B20 CoSi in P2$_{1}$3, cubic, substitutional arsenic on the silicon site (As$_{\mathrm{Si}}$) by RPBE (remark: not checked against measurements) → isotropic elastic dipole (positive for lattice expansion) 4.4 eV
gaseous InBr3(CO), name: tribromo(carbonyl)indium by binary-encounter-Bethe (BEB) theory on Hartree-Fock orbitals with an ωB97M-V threshold (remark: not checked against measurements) → σ$_{ion}$ (total, electron impact, 12 eV) 0.728 Å², σ$_{ion}$ (total, electron impact, 15 eV) 3.51 Å², σ$_{ion}$ (total, electron impact, 20 eV) 7.73 Å², σ$_{ion}$ (total, electron impact, 30 eV) 13.0 Å², σ$_{ion}$ (total, electron impact, 50 eV) 17.0 Å², σ$_{ion}$ (total, electron impact, 70 eV) 17.6 Å²
α-quartz SiO$_{2}$, copper-nitrogen pair (Cu$_{\mathrm{i}}$–N$_{\mathrm{O}}$), charge +1, spin 1/2, about C1 symmetry, nucleus: O with 2 Si at 1.63 to 1.64 Å, 2.64 Å from the atom with the most spin by HSE → l = 1 component of the spin population in the atom's PAW sphere 0.011 electrons
gas-phase electron-impact dissociative ionization BaO + e⁻ → O⁺ + Ba + 2e⁻ by CCSD(T)//ωB97X-D3(BJ) (remark: not checked against measurements) → thermochemical onset at 0 K 19.05 eV
atomic Cl on the Si-terminated CoSi2(111) surface, 2.0 Cl atoms/nm², most stable site by rev-vdW-DF2 → height of the chlorine atom over the uppermost atoms of the pristine surface 2.11 Å, Cl–Si NN distance 2.10 Å, net charge on chlorine (Bader partitioning) -0.69 e
amorphous Al2O3 with 7.2 OH per nm², surface O atom (bonded to H and 2 Al; donating an H bond to Cl; 2.4 Å below the adsorbate-free surface's top heavy atom) beside reacted SiMeCl3 (split into CH3Cl2Si (on O) and Cl (with no bond to the surface)), coverage 0.90 per nm² by r2SCAN ΔSCF on r2SCAN+rVV10 geometries (remark: its lab check passed, but had no case like this; one small patch, and a learned potential made the glass; the surface is metastable, as it has a lower form; other products may be lower) → O 1s binding energy (referenced to the vacuum level of the adsorbate-free surface, calibrated to one measured line) 538.11 eV, O 1s core-level shift with respect to the substrate line 2.07 eV, initial-state part of BE(O 1s) − BE(substrate O 1s) 1.49 eV, O 1s core-level shift from the substrate line (final-state part only) 0.58 eV
aqueous conversion of [Cu(C2H8N2)(OH)] (distorted T-shaped, singlet, ligand bound by 2 amine N) to [Cu(C2H8N2)(OH)] (linear, singlet, ligand bound by 1 amine N), ligand, in any protonation state: ethylenediamine by ωB97M-V/SMD//B3LYP-D4 with no outer waters (remark: not checked against measurements) → ΔG°(25 °C) -0.8 kJ mol⁻¹
the gas-phase reaction B(OEt)3 + H2S → B(OEt)2(SH) + EtOH by r2SCAN-D4//PBE0-D3(BJ) (remark: not checked against measurements) → ΔrH(298 K) 67.5 kJ mol⁻¹
(110)-oriented Si with an otherwise H-saturated surface, reaction SiH2CH3* + H* → SiH2* + CH4(g) (elimination from an adsorbed fragment; the group's CH3 leaves with the other site's H) at two bonded surface atoms (Ge-SiH2CH3 and Ge-H), 1.25 nm² cell by HSE06-D3(BJ)//r2SCAN+rVV10 (remark: not checked against measurements; the path's product lies well above the lowest) → back-reaction barrier from the surface-bound products 0.85 eV
isolated neutral N–P atom pair, lowest electronic state found, relative to the separate atoms by scalar-relativistic CCSD(T) (remark: not checked against measurements) → potential energy of interaction with the atoms 0.8 Å apart 67.92 eV, potential energy of interaction with the atoms 0.9 Å apart 36.36 eV, potential energy of interaction with the atoms 1 Å apart 16.83 eV, potential energy of interaction with the atoms 1.1 Å apart 5.379 eV, potential energy of interaction with the atoms 1.2 Å apart -1.009 eV, potential energy of interaction with the atoms 1.3 Å apart -4.298 eV
Ru(0001), with a quarter layer of O in hcp hollows (2×2), O atom (bonded to C, and to Ru of the surface) of intact adsorbed HCOOH, coverage 0.99 per nm² by RPBE ΔSCF on r2SCAN+rVV10 geometries (remark: not checked against measurements) → ΔE$_{B}$(O 1s) relative to C-bonded O in HCOOH gas with the surface's pre-adsorption work function added -1.65 eV
gaseous Y(SH)3, name: tris(sulfanyl)yttrium by PBE0-D3(BJ)//ωB97X-D3(BJ) (remark: not checked against measurements) → IE_v 9.22 eV, adiabatic ionization potential 8.57 eV, EA (vertical) 1.12 eV, adiabatic EA 1.35 eV, vertical detachment energy of the anion 1.70 eV
monoclinic HfO$_{2}$ in P2$_{1}$/c, monoclinic, hydrogen-hydrogen pair (H$_{\mathrm{i}}$–H$_{\mathrm{i}}$), net spin 1 μB at charge -1 and 0 μB at charge -2, in a metastable form at charge -2 by r²SCAN (remark: one charge is never the lowest (negative U); the pair isn't bound at some charges; one vibration describes it poorly; such values missed their lab check) → S (q = -1, from the q = -2 geometry) 21, ħω_eff, charge state q = -1, along the -1/-2 configuration coordinate 117 meV, S (q = -2, from the q = -1 geometry) 46, ħω_eff, charge state q = -2, along the -1/-2 configuration coordinate 39 meV
one tin atom incorporated on the tantalum sublattice of Al$_{3}$Ta at 1.3 Å below the aluminum-terminated (110) face, Sn relaxes off the site by BEEF-vdW on rescaled rev-vdW-DF2 geometries (remark: the same calculation in rev-vdW-DF2 missed its lab check on pure metals) → formation energy of substitutional Sn on the Ta site (relative to bulk solid α-Sn and Ta) 1.72 eV, segregation energy relative to the equivalent site 4.0 Å below the surface (negative if this site is favored) -1.20 eV
gaseous PO2I⁻, doublet, anion of: iododioxophosphorus by ωB97X-D3(BJ) → harm. freq. (mode 1/6, ascending) 147 cm⁻¹, harm. freq. (mode 2/6, ascending) 169 cm⁻¹, harm. freq. (mode 3/6, ascending) 354 cm⁻¹, harm. freq. (mode 4/6, ascending) 452 cm⁻¹, harm. freq. (mode 5/6, ascending) 1095 cm⁻¹, harm. freq. (mode 6/6, ascending) 1307 cm⁻¹
*SiF$_{3}$ → *SiF$_{2}$ + *F over Mo(111) by harmonic transition-state theory on optB88-vdW//rev-vdW-DF2 (remark: the same calculation in rev-vdW-DF2 missed its lab check on barriers) → decadic logarithm of the forward rate coefficient in s⁻¹ at 200 °C 8.0, decadic logarithm of the forward rate coefficient in s⁻¹ at 300 °C 9.0, decadic logarithm of the forward rate coefficient in s⁻¹ at 400 °C 9.6, lg(k$_{rev}$/s⁻¹) at 300 °C, site-normalised, unit coverages 8.0